{"formula": "Li2InBiCl6", "sg": "R-3", "xc": "r2SCAN", "mean electron mass [electron masses]": 0.83}
{"formula": "MnZn₃Te₄", "sg": "P4̄2m, #111", "xc": "PBEsol", "mean electron mass [electron masses]": 0.79}
{"formula": "Sb₄S₅", "sg": "P2₁, #4", "xc": "r²SCAN+D3(BJ)-ATM", "remark": "doubtful", "mean electron mass [electron masses]": 1.13}
{"formula": "Mg2SiGePSb3", "sg": "P1", "xc": "HLE16", "mean electron mass [electron masses]": 0.12}
{"formula": "AgAuCdGeTe₄", "sg": "I4̄, #82", "xc": "HISS", "mean electron mass [electron masses]": 0.07}
{"formula": "SnSc₄Se₇", "sg": "P3̄m1, #164", "xc": "LDA (VWN)", "mean electron mass [electron masses]": 1.06}
{"formula": "Cu2CaGeSe4", "sg": "I-42m", "xc": "LAK", "mean electron mass [electron masses]": 0.22}
{"formula": "SnHfO₃", "sg": "R3m, #160", "xc": "r²SCAN+rVV10", "mean electron mass [electron masses]": 0.39}